First-principles data

When the band of the O-H stretch of OH bonded to Si (2 modes per cell) at the reacting site before the step O-H* + SiMe3(OEt) → O-SiMe2(OEt)* + CH4 on a-SiO<sub>2</sub> with 4.1 surface OH sites per nm² (1.5 nm² cell) is calculated with rev-vdW-DF2 (remark: such values missed their lab check in r2SCAN+rVV10; one small patch, and a learned potential made the glass), the intensity-weighted harmonic frequency ΣI_iω_i/ΣI_i is 3716 cm⁻¹.